We ran r²SCAN+U on SrNiF₅ [P2₁2₁2₁, no. 19] and found that its effective valence band density of states (300 K) is 8.8e+19 per cm³, its ΔE to next VB (same spin) is 0.00 eV and its splitting between the highest spin-up and highest spin-down valence states is 0.98 eV.

When YAgAuZn [F-43m, no. 216] is calculated with r²SCAN, the N_4d(EF) of Y in states/(eV·Y atom) is 1.52, the N_4d(EF) of Ag in states/(eV·Ag atom) is 0.053, the N_5d(EF) of Au in states/(eV·Au atom) is 0.097 and the N_3d(EF) of Zn in states/(eV·Zn atom) is 0.011.

When Y2Ni7 [R-3m] is calculated with r²SCAN, the elastic stiffness constant C11 is 235 GPa, the elastic stiffness constant C12 is 118 GPa, the elastic stiffness constant C13 is 95.6 GPa, the elastic stiffness constant C33 is 264 GPa, the elastic stiffness constant C44 is 63.1 GPa and the elastic stiffness constant C14 is 8.1 GPa.

We ran r²SCAN on Cu₂Au₄AlSb [R-3m, no. 166] and found that its Cu 3d PDOS per atom integrated over occupied states is 9.8, its centroid of the occupied Cu 3d PDOS (EF = 0) is -2.68 eV, its Au 5d PDOS per atom integrated over occupied states is 9.7, its centroid of the occupied Au 5d PDOS (EF = 0) is -5.22 eV, its Al 3p PDOS per atom integrated over occupied states is 2.6 and its centroid of the occupied Al 3p PDOS (EF = 0) is -4.79 eV.

When LaRh₃P [I4mm, no. 107] is calculated with r²SCAN, the unscreened free-carrier plasma energy ħω_p is 3.31 eV, the minimum principal-axis bare plasma energy ħω_p,min is 3.09 eV, the lowest-energy plasmon is 9.19 eV, the solar-weighted absorptance of an optically thick sample is 42 %, the T_lum (film thickness 10 nm) is 19 % and the spectral extent of optical hyperbolicity is 0.00 eV.

When LiFe₂Br₆ [C2/c, no. 15] is calculated with r²SCAN+U+rVV10, the ΔE_hull is 75 meV per atom and the calculated density is 3.66 g/cm3.

We ran r²SCAN on Ag₆ZnAl₅ [C2/m, no. 12] and found that its real part of the relative permittivity at 633 nm is -12 and its Im(ε) at 633 nm is 33.

We ran r²SCAN+rVV10 on C₇H₆S₅ [P-1, no. 2] and found that its formation enthalpy is 0.10 eV/atom.

We ran r²SCAN on Sr₂Au₄Zn₃Al [P-4m2, no. 115] and found that its cell volume per atom is 21.3 Å3/atom.

When EuGdSe2 [R-3m] is calculated with r²SCAN+rVV10, the unscreened free-carrier plasma energy ħω_p is 4.05 eV, the minimum principal-axis bare plasma energy ħω_p,min is 3.35 eV, the lowest-energy plasmon is 11.94 eV, the −ε′/ε″ (633 nm) is 0.29, the solar-weighted absorptance of an optically thick sample is 58 % and the T_lum (film thickness 10 nm) is 76 %.

When Nb₂VGe₂ [P4/mbm, no. 127] is calculated with r²SCAN, the site-resolved magnetic moment (Nb) is -0.16 Bohr magnetons and the site-resolved magnetic moment (V) is 1.19 Bohr magnetons.

When La₃Cu₂Zn₉ [Immm, no. 71] is calculated with r²SCAN, the ε2 at 3 eV excluding the intraband (Drude) term is 8.7 and the ε2 at 5 eV excluding the intraband (Drude) term is 7.8.